First-principles data

compound & symmetry & case & functional & remark & result \\
\hline
Ti3NiS6 & R-3 & -3% uniaxial strain along [1-100] & r2SCAN & - & electronic DOS in a window of about ±0.2 eV centered on the Fermi energy 0.341 states/eV per atom; strain energy per atom 8.054 meV per atom; applied uniaxial stress (σ > 0 for tension) -4.990 GPa \\
Ge4SiC & P3m1 & -1% biaxial strain in the (0001) plane & PET-MAD-S 1.6 (machine-learned potential) & - & atomic volume 18.0 Å3/atom \\
CaBiSe$_2$Br & C2/m & - & r2SCAN & - & theoretical band gap E$_g$ 1.90 eV \\
IrCo$_3$Al$_4$ & P4/mmm & - & PET-OMat-S (machine-learned potential) & - & isotropic shear modulus μ (Hill approximation) 107.1 GPa; Young's modulus (Voigt–Reuss–Hill average) 269.6 GPa; C$_{11}$ 285.7 GPa; C$_{12}$ 142.7 GPa; C$_{13}$ 128.9 GPa; C$_{33}$ 303.1 GPa \\
Sc3Te4 & I-43d & - & r2SCAN & - & atomic volume 26.6 Å3/atom \\
La4Os4AlGa & C2 & - & WC & doubtful: it includes the strain energy of another functional's geometry & E$_{form}$ -0.22 eV/atom \\
Ag$_2$ZnSiSe$_2$Te$_2$ & C2 & - & r2SCAN & - & atomic volume 26.9 Å3/atom \\
Pt$_4$CuAl$_3$ & P2/m & - & PBEsol & - & electronic DOS in a window of about ±0.2 eV centered on the Fermi energy 0.314 states/eV per atom; isotropic shear modulus μ (Hill approximation) 70.59 GPa; Young's modulus (Voigt–Reuss–Hill average) 190.2 GPa; Voigt-Reuss-Hill Poisson ratio ν$_{VRH}$ 0.348; polycrystalline longitudinal elastic wave velocity v$_l$ 4.693 km/s; polycrystalline transverse sound velocity 2.268 km/s \\
W$_4$IrPt$_3$ & Fmm2 & uniaxially strained by +1.6% along [010] & PET-OMat-S (machine-learned potential) & - & strain energy per atom 6.065 meV per atom; applied uniaxial stress (σ > 0 for tension) 7.755 GPa \\
Mn4Fe4Pt & I4/mmm & - & MS-PBEl & - & electronic DOS in a window of about ±0.2 eV centered on the Fermi energy 0.905 states/eV per atom; spin polarization ratio near the Fermi energy 24.51 %; largest local magnetic moment (spin contribution) 2.301 Bohr magnetons \\
InSiGe2C3N & Pm & - & AFQMC & - & atomization energy per atom 5.253 eV/atom \\
MgBr2 & Fm-3m & - & PET-OMAD-S (machine-learned potential) & - & atomic volume 25.5 Å3/atom \\